Simulation summary

According to HSE06, ZrPt4Sn (F-43m, No. 216) has an electronic DOS in a window of about ±0.2 eV centered on the Fermi energy of 0.333 states/eV per atom, a G_VRH of 60.99 GPa, a VRH Young's modulus of 166.9 GPa, a c11 of 271.5 GPa, a c12 of 180.5 GPa and a c44 of 74.22 GPa.

At the r²SCAN level, Y2GaGe (Amm2, No. 38) shows an electronic DOS in a window of about ±0.2 eV centered on the Fermi energy of 0.606 states/eV per atom, an average Fermi velocity of 3.670 10⁵ m/s, a direction-averaged ω_p of 3.388 eV and an orientation-averaged ρλ product of 18.26 10⁻¹⁶ Ω m².

According to TPSS, Ti2SiC (P4/mmm, No. 123) (uniaxially strained by +0.5% along [100]) has an electronic DOS in a window of about ±0.2 eV centered on the Fermi energy of 0.195 states/eV per atom and an average Fermi velocity of 3.515 10⁵ m/s.

At the PBEsol level, Ca2Au2PSb (P3m1, No. 156) (at 3 gigapascals) shows an electronic DOS in a window of about ±0.2 eV centered on the Fermi energy of 0.069 states/eV per atom.